Computed values

Compound  Space group  Functional  K_0 [GPa]
Mo₂NiPt  #65  DFT-PBEsol  282